First-principles data

| formula | case | method | remark | stretching force constant between Ta and Ge (the 4 nearest Ge) [eV/Å²] |
|---|---|---|---|---|
| alpha-Ge | Ta on a lattice site, defect charge -1, spin magnetic moment 2 μB | DFT (PBEsol) | from a small supercell, whose images affect the defect strongly; the host's gap nearly or wholly closes in this functional; sensitive to a small gap between the defect's levels | 9.8 |